MnFe2Co (Pmmm) was studied in MEAM (force field), where its polycrystalline shear modulus in the Voigt-Reuss-Hill approximation equals 49.27 GPa and its E_VRH equals 135.8 GPa. Within GGA-PBE, Ni (Fm-3m) is found to have a bulk modulus B of 200 GPa. In the lab, Ni (Fm-3m) shows a bulk modulus of 176 GPa (fcc, polycrystal).